Simulation summary

alpha-quartz silicon(IV) oxide, interstitial nitrogen atom (N_i), μ_tot(q = 0) = 1 μB, μ_tot(q = -1) = 0 μB by r²SCAN (remark: such values missed their lab check) → Franck–Condon shift dFC in charge state 0, from the geometry of charge state -1 2.36 eV, Huang–Rhys factor in charge state 0, starting from the geometry of charge state -1 87, ħΩ (charge 0, 0/-1 configuration coordinate) 24 meV, Franck–Condon shift dFC in charge state -1, from the geometry of charge state 0 2.00 eV, Huang–Rhys factor in charge state -1, starting from the geometry of charge state 0 52, ħΩ (charge -1, 0/-1 configuration coordinate) 34 meV
gallium mononitride (GaN), lead at the gallium position (PbGa), μ_tot(q = 0) = 1 μB, μ_tot(q = -1) = 0 μB by HISS (remark: such values missed their lab check) → Franck–Condon shift dFC in charge state 0, from the geometry of charge state -1 0.77 eV, Huang–Rhys factor in charge state 0, starting from the geometry of charge state -1 15, ħΩ (charge 0, 0/-1 configuration coordinate) 46 meV, Franck–Condon shift dFC in charge state -1, from the geometry of charge state 0 0.70 eV, Huang–Rhys factor in charge state -1, starting from the geometry of charge state 0 15, ħΩ (charge -1, 0/-1 configuration coordinate) 41 meV
monoclinic hafnium(IV) oxide, mercury at the hafnium position (HgHf), μ_tot(q = 0) = 0 μB, μ_tot(q = -1) = 1 μB by HISS (remark: a lower electronic state was found; such values missed their lab check) → Franck–Condon shift dFC in charge state 0, from the geometry of charge state -1 2.41 eV, Franck–Condon shift dFC in charge state -1, from the geometry of charge state 0 4.56 eV
β-trisilicon tetranitride, vanadium at the silicon position, μ_tot(q = 0) = 1 μB, μ_tot(q = -1) = 2 μB by HISS (remark: such values missed their lab check) → Franck–Condon shift dFC in charge state 0, from the geometry of charge state -1 0.87 eV, Huang–Rhys factor in charge state 0, starting from the geometry of charge state -1 11, ħΩ (charge 0, 0/-1 configuration coordinate) 75 meV, Franck–Condon shift dFC in charge state -1, from the geometry of charge state 0 0.89 eV, Huang–Rhys factor in charge state -1, starting from the geometry of charge state 0 11, ħΩ (charge -1, 0/-1 configuration coordinate) 72 meV
InGaZnO4 (P2/m), Re on Ga's site, with its cations ordered, net spin 0 μB at charge +4 and 1 μB at charge +3 by r²SCAN (remark: one charge would lose its carrier to a band; such values missed their lab check) → Franck–Condon shift dFC in charge state +4, from the geometry of charge state +3 0.76 eV, Huang–Rhys factor in charge state +4, starting from the geometry of charge state +3 21, ħΩ (charge +4, +4/+3 configuration coordinate) 28 meV, Franck–Condon shift dFC in charge state +3, from the geometry of charge state +4 0.86 eV, Huang–Rhys factor in charge state +3, starting from the geometry of charge state +4 24, ħΩ (charge +3, +4/+3 configuration coordinate) 30 meV
4H-carborundum (#186), nitrogen–hydrogen complex (N_C–H_i), at the k site of C, total magnetic moment 0 μ_B for q = +2 and 1 μ_B for q = +1 by DD-r²SCAN (remark: a lower electronic state was found; it has rearranged away from the named sites; one charge is never the lowest (negative U); the pair isn't bound at some charges; from an extrapolated curve; such values missed their lab check) → Franck–Condon shift dFC in charge state +1, from the geometry of charge state +2 1.63 eV
elemental silicon (Si), sulfur–nickel complex (S_Si–Ni_i), M_tot = 1 μ_B at q = +1, M_tot = 0 μ_B at q = 0, metastable state at q = +1 by HSE06 (remark: it has rearranged away from the named sites; such values missed their lab check) → Franck–Condon shift dFC in charge state +1, from the geometry of charge state 0 0.20 eV, Huang–Rhys factor in charge state +1, starting from the geometry of charge state 0 15, ħΩ (charge +1, +1/0 configuration coordinate) 14 meV, Franck–Condon shift dFC in charge state 0, from the geometry of charge state +1 0.22 eV, Huang–Rhys factor in charge state 0, starting from the geometry of charge state +1 13, ħΩ (charge 0, +1/0 configuration coordinate) 17 meV
beta-gallium sesquioxide (#12), silver at the gallium position (AgGa), 6-coordinate Ga site, mean Ga–O bond length 2.00 Å, spin-only moments 2 μB (charge 0) and 1 μB (charge -1) by HSE06 (remark: such values missed their lab check) → Franck–Condon shift dFC in charge state 0, from the geometry of charge state -1 0.98 eV, Huang–Rhys factor in charge state 0, starting from the geometry of charge state -1 21, ħΩ (charge 0, 0/-1 configuration coordinate) 40 meV, Franck–Condon shift dFC in charge state -1, from the geometry of charge state 0 1.03 eV, Huang–Rhys factor in charge state -1, starting from the geometry of charge state 0 24, ħΩ (charge -1, 0/-1 configuration coordinate) 36 meV